Formula, Symmetry, Case, Functional, Result
PrCoSbH, P4/nmm, (100) surface, r²SCAN, γ_surf 1.10 J/m²
B1 Mg2, No. 164, -, r²SCAN, D_calc 2.08 g cm⁻³; signed distance to the hull of all other phases (positive above) 22 meV per atom; cohesion energy 3.27 eV atom⁻¹; D(EF) 0.26 per eV per atom
Ba1 Na1 O7 Sc1 Si2, No. 11, -, r2SCAN+rVV10, bulk elastic modulus 101 GPa
calcite-type GaBO3, R-3c, (10-14) surface, r2SCAN+rVV10, ionization potential 7.79 eV
Co3 La2, No. 64, (010) surface plane, r²SCAN, r2SCAN-calculated energy of nondissociative adsorption of H2O -0.73 eV
Cu1 Ga3 Sr4, No. 25, -, r²SCAN, D_calc 4.24 g cm⁻³; signed distance to the hull of all other phases (positive above) 43 meV per atom; cohesion energy 2.81 eV atom⁻¹; D(EF) 0.75 per eV per atom
Ba15 Ca1 Hf4 O48 Ti12, No. 160, -, HSE, atomic volume 13.3 Å3/atom
IrSbSe4, C2/m, -, HSE, valence band complexity factor Nv*K* from HSE06 2.0; HSE06 hole effective mass along the lightest direction 0.24 m_0; HSE06-calculated hole mass mh along the highest-mass direction 1.47 m_0; smallest HSE06-calculated vertical energy distance from the hole band to the next band near the VB edge 0.31 eV; assured hole complexity factor calculated with the HSE06 hybrid functional 1.9; assured DOS mass md* for holes from HSE06 0.66 m_0
Cs2 O2, No. 71, -, r2SCAN+rVV10, calculated bandgap 2.08 eV
Pb1 S8 Zr4, No. 166, -, r2SCAN+rVV10, lowest antisite pair formation energy 1.38 eV
Cu1 Ho1 In1, No. 189, (0001) surface plane, r²SCAN, γ_surf 1.38 J/m²
Cu1 In3 La2, No. 156, -, r²SCAN, net magnetization 0.00 μB/atom